Calculated properties

crystal; space group; method; result
Li2Cu2TeO6; C2/m; DFT (r2SCAN); "lattice parameter a 5.686 Å; lattice parameter b 8.591 Å; lattice constant c 5.356 Å"
Sr2Ag4BiSb3; P-4m2; DFT (r2SCAN); "lattice parameter a 4.708 Å; lattice constant c 12.07 Å"